DFT results

monoclinic Co₅Al₆ (C2/m, monoclinic) was studied in DFT (r2SCAN), where its density of states within about 0.4 eV of the Fermi level equals 0.394 states/eV per atom.
tetragonal TaNi₃Al₂ (P4/mmm, tetragonal) was studied in DFT (r2SCAN) (remark: doubtful: the average over energy may be far from the value at the Fermi level itself, and can even change the other way), where its density of states within about 0.4 eV of the Fermi level equals 0.635 states/eV per atom.
Within hybrid DFT (HSE06), rhombohedral SrMgPdZn (R3m, rhombohedral) is found to have a density of states within about 0.4 eV of the Fermi level of 0.425 states/eV per atom.
Within DFT (LDA), a substitutional Pd impurity at the Si site in 1T-SiTe₂ (site fraction 1/9) is found to have a density of states within about 0.4 eV of the Fermi level of 0.393 states/eV per atom.
A substitutional Au impurity at the Pt site in rhombohedral PtCu₆ (R3̄m, rhombohedral) (site fraction 1/4) was studied in SG4, where its density of states within about 0.4 eV of the Fermi level equals 0.307 states/eV per atom.
monoclinic ordered Zr₀.₂₅Ti₁.₇₅C (Pm, monoclinic) was studied in DFT (LDA), where its density of states within about 0.4 eV of the Fermi level equals 0.651 states/eV per atom.
Within DFT (r2SCAN), a substitutional P impurity at the O site in cubic PuO₂ (Fm3̄m, cubic) (12.5% P substitution) (remark: doubtful) is found to have a density of states within about 0.4 eV of the Fermi level of 0.407 states/eV per atom and a spin polarisation near the Fermi level of 83.56 %.
Within optB88-vdW, a neutral Ge antisite on the Pd site in trigonal Ca₃PdGa₃Ge₂ (P31m, trigonal) (calculated in a cell of 54 atoms) is found to have a density of states within about 0.4 eV of the Fermi level of 0.278 states/eV per atom.
Within DFT-PBEsol, a neutral missing Ca atom in tetragonal Ca₂Ni₄InSi₃ (P4̄m2, tetragonal) (calculated in a cell of 30 atoms) is found to have a density of states within about 0.4 eV of the Fermi level of 0.591 states/eV per atom.
Within HISS, a substitutional Ca impurity at the Mg site in cubic Mg₂Pt₆B (Fm3̄m, cubic) (site fraction 1/8) is found to have a density of states within about 0.4 eV of the Fermi level of 0.341 states/eV per atom.
A neutral missing Ga atom (next to 6 Ga, 4 Hf and 2 Mo) in tetragonal Hf₂MoGa₅ (I4/mmm, tetragonal) (calculated in a cell of 32 atoms) was studied in r2SCAN+SOC, where its density of states within about 0.4 eV of the Fermi level equals 0.453 states/eV per atom.
orthorhombic Sc₂ZrNiCu₂Al₂Ga (Amm2, orthorhombic) was studied in vdW-DF3-opt1, where its density of states within about 0.4 eV of the Fermi level equals 0.572 states/eV per atom and its energy of mixing from Sc2ZrNiCu2Al3 and Sc2ZrNiCu2Ga3 in the Amm2 structure equals -0.594 meV/atom.